With GGA-PBEsol, we obtain for a nanosheet of C a lowest optical phonon at the zone centre (negative if imaginary) of 876.6 cm⁻¹.
Calculations on a sheet of SnSeTe with GGA-PBEsol yield a mean distance to the nearest neighbour of 2.795 Å, a height between the outermost atoms of 3.393 Å, a lattice constant a of 3.905 Å and a mean distance from the Sn site to its 6 nearest neighbours of 2.824 Å.
Calculations on Sc4InN5 (C2/m) (+0.8% biaxial strain in the (001) plane) with GGA-PBE yield a volume of 12.0 Å³/atom.
With GGA-PBEsol, we obtain for NbO$_2$F (No. 38) a lattice constant a of 3.915 Å, a lattice constant b of 7.619 Å, a lattice constant c of 7.987 Å, a density of 4.012 g/cm³ and a mean distance to the nearest neighbour of 1.903 Å. In experiments on NbO2F (Pm-3m), the density is 4 g/cm³.
With GGA-PBEsol, we obtain for ordered Cd$_{0.5}$Hg$_{0.5}$S (No. 115) a lowest optical phonon at the zone centre (negative if imaginary) of 33.16 cm⁻¹.
Calculations on Pb$_2$SnTiO$_6$ (No. 99) (-1.2% [110] uniaxial strain) with GGA-PBE yield a hole mass (harmonic mean over directions) of 0.627 m_e, an energy relative to the unstrained cell of 0.759 meV/atom and a uniaxial stress, positive in tension of -1.455 GPa.
With GGA-PBEsol, we obtain for Ag2PtZn (P4/mmm) (remark: doubtful) a mean Fermi velocity of 7.876 10⁵ m/s.
Calculations on Mg$_3$FeB$_8$ (No. 65) (+1% isotropic strain within the (001) plane) with PET-OMat-S (machine-learned potential) yield a volume of 9.1 Å³/atom.
With GGA-PBEsol, we obtain for PtAl$_3$ (No. 65) a density of 7.629 g/cm³, a mean distance to the nearest neighbour of 2.651 Å, a lattice constant a of 5.302 Å, a lattice constant b of 7.684 Å, a lattice constant c of 2.949 Å and a mean distance from the Pt site to its 12 nearest neighbours of 2.774 Å.
With WC, we obtain for ordered Sn$_{0.5}$Ge$_{0.5}$ (No. 216) a volume of 28.7 Å³/atom.
Calculations on Eu2SmPt7Sb4 (C2/m) with PBE+U yield a lattice constant a of 16.37 Å, a lattice constant b of 4.328 Å, a lattice constant c of 10.58 Å and a β of the conventional cell of 125.0 °.
Calculations on Cd$_3$ZnSe$_2$Te$_2$ (No. 156) (-4.5% [0001] uniaxial strain) with GGA-PBEsol yield a calculated band gap of 0.39 eV.
Calculations on Pb$_3$SnSeTe$_3$ (No. 123) (+0.5% [110] uniaxial strain) with GGA-PBEsol yield a calculated band gap of 0.00 eV.
Calculations on MgCdZn2O4 (Pm) with LDA yield a volume of 12.4 Å³/atom.
With PET-OMat-S (machine-learned potential), we obtain for CuAl2 (I4/mmm) (remark: without LO-TO splitting) a highest zone-center phonon of 269 cm-1.
With RPBE, we obtain for InGaAl₂O₆ (Cm) ([100] axis strained uniaxially by +1%) an electron effective mass of 0.30 m_e.